Compound, System, Functional, Remark, ΔE_sol (host + rutile TiO₂ → doped host + monoclinic HfO₂) [eV per Ti]
"substrate-free HfO₂ film with a thickness of 6 cation layers, cut parallel to the (111) plane of the polar Pca21 crystal", "polar axis c, with 1 × (OH⁻ added on the positive face and H⁺ added on the negative face), doped with 1 Ti for Hf per 45 Å² cell, dopants in the outermost cation layer at the polarization's positive face", r²SCAN on r²SCAN+rVV10 geometries, not checked against measurements, 0.016